| compound | space group | system | functional | a-axis lattice constant [Å] | lattice parameter c [Å] | D$_{calc}$ [g/cm³] | average nearest-neighbor distance ⟨d$_{NN}$⟩ [Å] | minimum first-shell distance around La [Å] | longest La bond length in the first coordination shell [Å] |
|---|---|---|---|---|---|---|---|---|---|
| As$_2$CoLaNi | #119 | -2% uniaxial strain along [001] | PBEsol | 4.087 | 9.897 | 8.162 | 2.504 | 3.189 | 3.209 |